Computed values

formula; space group; case; theory; specific surface energy [J/m2]
CsTe₂O₆ (011̄2) surface; R3̄m, No. 166; -; r2SCAN; 0.67
W3Mo4; I4/mmm; (114) surface; r2SCAN; 3.49